Pt2Cu5Zn (Pbam) by r²SCAN → Pt 5d contribution to N(EF) in states per eV per Pt atom 0.17, Cu 3d contribution to N(EF) in states per eV per Cu atom 0.078, Zn 3d contribution to N(EF) in states per eV per Zn atom 0.005
K3HBrCl (P2_1/m) by r2SCAN+SOC → spin-orbit-induced spin splitting in the valence band 0.00 meV, valence-band spin-splitting coefficient α 0.00 eV Å, spin-splitting energy ΔE (CB) 0.00 meV, CB spin-splitting coefficient α 0.00 eV Å
NaCr2AmO8 (I-4m2) by r²SCAN → VB effective density of states at 300 K 6.9e+20 cm^-3, spacing between the uppermost valence band and the next one of like spin 0.01 eV, energy spacing ΔE between the α- and β-spin valence-band tops 1.76 eV
Y6Sb3As2Se (C2/m) by r2SCAN+rVV10 → normalized first moment of the occupied As 4s projected density of states about EF -11.10 eV, 4p orbital population per As atom (occupied states) 4.0, normalized first moment of the occupied As 4p projected density of states about EF -3.01 eV, 4p orbital population per Se atom (occupied states) 4.7, normalized first moment of the occupied Se 4p projected density of states about EF -4.70 eV
Hf5Ga (Cmmm) by r²SCAN → bare plasma frequency ωpl 3.24 eV, root-mean-square Fermi velocity 2.90 ×10⁵ m/s, ρλ 14.5 ×10⁻¹⁶ Ω m², lowest free-carrier plasma energy 3.10 eV, largest principal value of ωp 3.40 eV, best-axis ρλ 12.4 ×10⁻¹⁶ Ω m²
Ba2ZnAmO6 (Fm-3m) by r²SCAN → electron DOS mass mde 16 m₀, NC (300 K) 1.6e+21 cm^-3, energy of the next same-spin conduction band above the lowest conduction band 0.75 eV, hole eff. mass 6.0 m₀, hole DOS effective mass 7.0 m₀, VB effective density of states at 300 K 4.7e+20 cm^-3
Ra2AlCmO5 (P2_1/m) by r²SCAN → zz component of the Al electric-field-gradient tensor in its principal axis system -1.11 ×10²¹ V/m², (Vxx − Vyy)/Vzz at the Al site 0.44, magnitude of the Al quadrupole coupling constant 3.95 MHz, highest ν_NQR(Al) 1.14 MHz
BaInNpBr6 (P-31c) by r2SCAN+U → shortest Np–Br distance 2.92 angstrom, shortest Ba–Br distance 3.23 angstrom, shortest In–Br distance 3.33 angstrom
Y2Rh5InGe2 (P4/mbm) by r²SCAN → 4d orbital population per Y atom (occupied states) 2.0, normalized first moment of the occupied Y 4d projected density of states about EF -3.19 eV, 4d orbital population per Rh atom (occupied states) 8.4, normalized first moment of the occupied Rh 4d projected density of states about EF -2.83 eV, 5s orbital population per In atom (occupied states) 1.1, normalized first moment of the occupied In 5s projected density of states about EF -6.45 eV
Tutton salt Rb2Mn(SeO4)2·6H2O by r2SCAN+U → mean Mn spin moment together with the spin it induces in its surroundings 5 Bohr magnetons
C8H8I2 (P2_1/c) by HSE → theoretical minimum direct energy gap 3.46 eV, theoretical band gap in the presence of spin-orbit coupling 3.23 eV, theoretical min. direct gap (incl. SOC) 3.39 eV
Sr2Cu2TeO6Br2 (P2_1/c) by HSE → theoretical band gap 3.8 eV
Y8NiPd2 (C2/m) by r²SCAN → Y 4d contribution to N(EF) in states per eV per Y atom 0.92, Ni 3d contribution to N(EF) in states per eV per Ni atom 0.35, Pd 4d contribution to N(EF) in states per eV per Pd atom 0.16
Ca2Mo3O8 (P6_3mc) by r2SCAN+U shifted to the HSE06 gap → no(589 nm) 2.39, refractive index along the c axis at 589 nm 2.01
Hf3Rh4 (R-3) by r²SCAN → bare Drude plasma energy 2.66 eV, unscreened plasma energy (minimum over polarisation directions) 2.61 eV, lowest plasmon energy ħω_pl 11.56 eV, percentage of solar radiation absorbed by an opaque slab 45 %, fraction of daylight transmitted by a 10-nm-thick film 27 %, width of the photon-energy range with hyperbolic dispersion 0.00 eV
NiInNbSe3 (P2_1/m) by r²SCAN → average net Bader charge per Ni atom 0.17 e, average net Bader charge per In atom 0.65 e, average net Bader charge per Nb atom 1.60 e, average net Bader charge per Se atom -0.81 e
Ba6CeO8 (Fm-3m) by r²SCAN → 5p orbital population per Ba atom (occupied states) 5.9, VBM-referenced center of mass of the occupied Ba 5p partial DOS -10.93 eV, 5d orbital population per Ce atom (occupied states) 1.6, VBM-referenced center of mass of the occupied Ce 5d partial DOS -1.71 eV, 4f orbital population per Ce atom (occupied states) 0.9, VBM-referenced center of mass of the occupied Ce 4f partial DOS -0.62 eV
Pd3PtAg2 (P2_1/m) by r²SCAN → imaginary part of the interband dielectric function at 3 eV 9.8, imaginary part of the interband dielectric function at 5 eV 5.0
Ag2PbHgCl6 (R3) by r2SCAN+rVV10 → 4d orbital population per Ag atom (occupied states) 9.9, VBM-referenced center of mass of the occupied Ag 4d partial DOS -1.88 eV, 6s orbital population per Pb atom (occupied states) 2.0, VBM-referenced center of mass of the occupied Pb 6s partial DOS -6.78 eV, 6p orbital population per Pb atom (occupied states) 1.2, 5d orbital population per Hg atom (occupied states) 10
Sr2Au3In4Ga (P-4m2) by r²SCAN → Sr 4d contribution to N(EF) in states per eV per Sr atom 0.47, Au 5d contribution to N(EF) in states per eV per Au atom 0.087, In 5s contribution to N(EF) in states per eV per In atom 0.051, In 5p contribution to N(EF) in states per eV per In atom 0.49, Ga 4s contribution to N(EF) in states per eV per Ga atom 0.067, Ga 4p contribution to N(EF) in states per eV per Ga atom 0.33
Hf2Pt3Au3 (R32) by r²SCAN → imaginary part of the interband dielectric function at 0.5 eV 41, imaginary part of the interband dielectric function at 0.75 eV 33, imaginary part of the interband dielectric function at 1 eV 23, imaginary part of the interband dielectric function at 1.25 eV 21, imaginary part of the interband dielectric function at 1.5 eV 17, imaginary part of the interband dielectric function at 2 eV 22
Bi25MnO40 (C2) by r2SCAN+U → ΔHf -1.4 eV atom⁻¹
La6CrGe2S14 (P1) by r²SCAN → 24 component of the elastic stiffness tensor in Voigt notation 0.3 GPa, 25 component of the elastic stiffness tensor in Voigt notation -2.5 GPa, 26 component of the elastic stiffness tensor in Voigt notation -1.5 GPa, 34 component of the elastic stiffness tensor in Voigt notation -1.0 GPa, 35 component of the elastic stiffness tensor in Voigt notation 1.5 GPa, 36 component of the elastic stiffness tensor in Voigt notation 1.2 GPa
Cs2ZnS2 (Ibam) by r2SCAN+rVV10 shifted to the HSE06 gap → refractive index along the a axis at 589 nm 2.05, refractive index for 589 nm light polarised parallel to the b-axis 2.05, refractive index along the c axis at 589 nm 2.14
Cs3LaTe2O9 (P63/mmc) by r²SCAN → mean atomic volume 17 Å³/atom
LaBiGeO5 (Pbca) by r²SCAN → ΔE(VB1–VB2) 0.00 eV
Ti2MnPdPt2Al2 (P-4m2) by r²SCAN → maximum spin moment within an atomic sphere 3.27 Bohr magnetons
barium monofluorophosphate (BaPO3F) (P2_1/c) by r²SCAN → B/G 2.28, vl 4.44 km/s, transverse sound velocity 2.34 km/s, average sound velocity 2.61 km/s, T_Debye 316 K, minimum phonon thermal conductivity 0.83 W m⁻¹ K⁻¹
SrZn2AsN (Cmcm) by r²SCAN → electron DOS mass mde 1.0 m₀, NC (300 K) 2.6e+19 cm^-3, CB1–CB2 separation 0.00 eV, hole eff. mass 0.20 m₀, hole DOS effective mass 0.51 m₀, VB effective density of states at 300 K 9.2e+18 cm^-3
Ta3S4 (C2/m) by r²SCAN → 44 component of the elastic stiffness tensor in Voigt notation 84.1 GPa, 55 component of the elastic stiffness tensor in Voigt notation 87.3 GPa, 66 component of the elastic stiffness tensor in Voigt notation 77.2 GPa, 15 component of the elastic stiffness tensor in Voigt notation -9.7 GPa, 25 component of the elastic stiffness tensor in Voigt notation 27.2 GPa, 35 component of the elastic stiffness tensor in Voigt notation 25.6 GPa
Nb2PdSi2 (C2/m) by r²SCAN → ⟨ε2^inter⟩ (800–2500 nm) 39
Sn3Te (P4/mmm) by r2SCAN+rVV10 → bulk resistivity times mean free path along the axis where the product is largest 14.6 ×10⁻¹⁶ Ω m²